Compound & Symmetry & Theory & Remark & Result \\
\hline
triclinic yttrium scandium tungsten oxide (Y$_{4}$Sc$_{2}$WO$_{12}$) & P1, no. 1 & WC & doubtful: it includes the strain energy of another functional's geometry & heat of formation -3.41 eV atom⁻¹ \\
rhombohedral Al$_{7}$As$_{6}$Sb & R3m, no. 160 & DFT-PBEsol & doubtful & ε$_{s}$ 11.9 \\